Simulation summary

Compound; Symmetry; Method; Remark; ω_max(Γ) [1/cm]
rock salt MgSe; -; DFT-HSE06; without LO-TO splitting; 180
CdGaAlSiAs4; I-4; r²SCANh; without LO-TO splitting; 403